Simulation summary

compound & system & method & remark & result \\
\hline
a-InGaZnO4 model prepared by cooling at 270 K/ps & In atom (neighbours O at 2.04, 2.13 and 2.26 Å; nearest metal Ga at 3.26 Å; 3.55 Å from the defect) with the most spin in its sphere at an O vacancy holding one H (charge 0; as H on metal; the missing O was bonded to 2 In, 1 Ga and 1 Zn; nearest metals Ga at 1.8 Å, Zn at 1.8 Å, In at 2.3 Å, In at 3.5 Å and In at 3.6 Å) & LAK on r²SCAN geometries & a learned potential made the glass; this form is never the stable one in HSE06 & integrated s spin density within the atom's PAW sphere 0.156 electrons; p-orbital spin population in the atom's PAW sphere 0.093 electrons; d-orbital spin population in the atom's PAW sphere 0.000 electrons \\
a-GaZnO (Ga:Zn = 1:2) & O atom (neighbours Ga at 1.83 Å (which has 4 O), Zn at 1.90 Å (5 O), Zn at 1.94 Å (4 O); 2.51 Å from the defect) at interstitial H (charge 0; as H on metal; nearest metals Zn at 1.7 Å, Zn at 1.9 Å, Zn at 2.9 Å, Zn at 3.0 Å and Ga at 3.1 Å) & r2SCAN & a learned potential made the glass; this form is never the stable one in HSE06 & integrated s spin density within the atom's PAW sphere 0.005 electrons; p-orbital spin population in the atom's PAW sphere 0.157 electrons \\
a-GaZnO (Ga:Zn = 1:1) & Ga atom (neighbours O at 1.82, 1.83 and 1.85 Å; nearest metal Zn at 3.14 Å; 1.9 Å from the defect) at an O vacancy (charge +1; the missing O was bonded to 2 Ga and 1 Zn; nearest metals Ga at 1.8 Å, Ga at 1.9 Å, Zn at 2.6 Å, Ga at 3.5 Å and Ga at 3.8 Å) & LAK on r²SCAN geometries & a learned potential made the glass; this form is never the stable one in HSE06 & integrated s spin density within the atom's PAW sphere 0.034 electrons; p-orbital spin population in the atom's PAW sphere 0.055 electrons; d-orbital spin population in the atom's PAW sphere 0.010 electrons \\
amorphous In-Ga-Zn-O (In:Ga:Zn = 3:1:2) & In atom (neighbours O at 2.12, 2.12, 2.12, 2.22, 2.22 and 2.33 Å; nearest metal Ga at 3.03 Å; 4.39 Å from the defect) at an O vacancy (charge +1; the missing O was bonded to 2 In, 1 Ga and 1 Zn; nearest metals Ga at 1.8 Å, In at 2.2 Å, In at 2.6 Å, Zn at 2.7 Å and Ga at 3.7 Å) & HSE06 on r²SCAN geometries & a learned potential made the glass; it may ionize in a larger cell; this form is never the stable one in HSE06 & integrated s spin density within the atom's PAW sphere 0.005 electrons; p-orbital spin population in the atom's PAW sphere 0.001 electrons; d-orbital spin population in the atom's PAW sphere 0.000 electrons \\
a-InGaO (In:Ga = 1:5) & Ga atom (neighbours O at 1.82, 1.83, 1.88 and 2.01 Å; nearest metal In at 2.85 Å; 3.61 Å from the defect) at an O vacancy holding one H (charge 0; as H on metal; the missing O was bonded to 3 Ga; nearest metals Ga at 1.7 Å, Ga at 1.9 Å, Ga at 2.2 Å, In at 3.1 Å and Ga at 3.4 Å) & r2SCAN & a learned potential made the glass; this form is never the stable one in HSE06 & integrated s spin density within the atom's PAW sphere 0.009 electrons; p-orbital spin population in the atom's PAW sphere 0.006 electrons; d-orbital spin population in the atom's PAW sphere 0.005 electrons \\
amorphous In-Ga oxide (In:Ga = 1:2) & Ga atom (neighbours O at 1.82, 1.86 and 1.95 Å; H at 1.58 Å; nearest metal Ga at 2.91 Å; 1.58 Å from the defect) at an O vacancy holding one H (charge 0; as H on metal; the missing O was bonded to 2 Ga; nearest metals Ga at 1.6 Å, Ga at 1.9 Å, Ga at 2.6 Å, In at 3.2 Å and Ga at 3.5 Å) & LAK on r²SCAN geometries & a learned potential made the glass; it may ionize in a larger cell; this form is never the stable one in HSE06 & integrated s spin density within the atom's PAW sphere -0.011 electrons; p-orbital spin population in the atom's PAW sphere 0.003 electrons; d-orbital spin population in the atom's PAW sphere 0.018 electrons \\
amorphous In-Ga-Zn-O (In:Ga:Zn = 2:1:1) & O atom (neighbours Ga at 1.88 Å (which has 4 O), In at 2.11 Å (6 O), In at 2.12 Å (6 O); 2.48 Å from the defect) at an O vacancy (charge +1; the missing O was bonded to 1 In, 2 Ga and 1 Zn; nearest metals Ga at 1.8 Å, Ga at 1.9 Å, In at 2.2 Å, Zn at 2.2 Å and In at 3.7 Å) & r2SCAN & a learned potential made the glass; this form is never the stable one in HSE06 & integrated s spin density within the atom's PAW sphere 0.007 electrons; p-orbital spin population in the atom's PAW sphere 0.061 electrons \\
amorphous In-Ga-Zn-O (In:Ga:Zn = 1:3:6) & Zn atom (neighbours O at 1.92, 1.93, 1.99 and 2.08 Å; nearest metal Zn at 2.84 Å; 4.91 Å from the defect) at an O vacancy holding one H (charge 0; as H on metal; the missing O was bonded to 1 Ga and 3 Zn; nearest metals Ga at 1.8 Å, Zn at 1.9 Å, Zn at 2.4 Å, Zn at 2.7 Å and Ga at 2.9 Å) & HSE06 on r²SCAN geometries & a learned potential made the glass; it may ionize in a larger cell; this form is never the stable one in HSE06 & integrated s spin density within the atom's PAW sphere 0.005 electrons; p-orbital spin population in the atom's PAW sphere 0.004 electrons; d-orbital spin population in the atom's PAW sphere 0.001 electrons \\
amorphous In-Ga-Zn-O (In:Ga:Zn = 2:3:1) & H atom (neighbours Ga at 1.84 Å (which has 4 O), In at 2.03 Å (4 O); nearest O at 2.48 and 2.62 Å) at an O vacancy holding one H (charge 0; as H on metal; the missing O was bonded to 1 In and 2 Ga; nearest metals In at 1.8 Å, Ga at 1.9 Å, Ga at 2.4 Å, Zn at 2.8 Å and In at 3.0 Å) & LAK on r²SCAN geometries & a learned potential made the glass; this form is never the stable one in HSE06 & integrated s spin density within the atom's PAW sphere 0.069 electrons \\
amorphous In-Ga-Zn-O (In:Ga:Zn = 3:1:1) & O atom (neighbours Ga at 1.97 Å (which has 5 O), Zn at 1.98 Å (4 O), Zn at 2.10 Å (5 O), In at 2.15 Å (4 O); 3.22 Å from the defect) at an O vacancy holding one H (charge 0; as H on metal; the missing O was bonded to 3 In; nearest metals In at 1.9 Å, In at 2.1 Å, In at 2.5 Å, Zn at 2.6 Å and In at 3.6 Å) & LAK on r²SCAN geometries & a learned potential made the glass; this form is never the stable one in HSE06 & integrated s spin density within the atom's PAW sphere 0.004 electrons; p-orbital spin population in the atom's PAW sphere 0.081 electrons \\
a-InZnO (In:Zn = 1:2) & In atom (neighbours O at 2.08, 2.08, 2.15, 2.18 and 2.23 Å; nearest metal Zn at 3.10 Å; 4.15 Å from the defect) at an O vacancy (charge +1; the missing O was bonded to 2 In and 2 Zn; nearest metals In at 1.7 Å, Zn at 2.2 Å, Zn at 2.5 Å, In at 2.6 Å and Zn at 2.9 Å) & LAK on r²SCAN geometries & a learned potential made the glass; it may ionize in a larger cell; this form is never the stable one in HSE06 & integrated s spin density within the atom's PAW sphere 0.001 electrons; p-orbital spin population in the atom's PAW sphere 0.001 electrons; d-orbital spin population in the atom's PAW sphere 0.001 electrons \\
amorphous In-Ga-Zn oxide (In:Ga:Zn = 1:1:2) & Zn atom (neighbours O at 2.00, 2.06, 2.06, 2.12, 2.17 and 2.32 Å; nearest metal Zn at 2.95 Å; 3.95 Å from the defect) at interstitial H (charge 0; as H on metal; nearest metals Zn at 1.7 Å, In at 2.2 Å, Zn at 2.4 Å, Zn at 2.6 Å and Zn at 3.2 Å) & r2SCAN & a learned potential made the glass; the structure isn't a minimum in HSE06; this form is never the stable one in HSE06 & integrated s spin density within the atom's PAW sphere 0.000 electrons; p-orbital spin population in the atom's PAW sphere 0.000 electrons; d-orbital spin population in the atom's PAW sphere 0.010 electrons \\
amorphous Ga-Zn oxide (Ga:Zn = 1:5) & Zn atom (neighbours O at 1.93, 1.97 and 2.03 Å; nearest metal Zn at 2.80 Å; 1.5 Å from the defect) with the most spin in its sphere at an O vacancy (charge +1; the missing O was bonded to 4 Zn; nearest metals Zn at 1.5 Å, Zn at 2.0 Å, Zn at 2.0 Å, Zn at 2.9 Å and Zn at 3.5 Å) & r2SCAN & a learned potential made the glass; this form is never the stable one in HSE06 & integrated s spin density within the atom's PAW sphere 0.031 electrons; p-orbital spin population in the atom's PAW sphere 0.044 electrons; d-orbital spin population in the atom's PAW sphere 0.015 electrons \\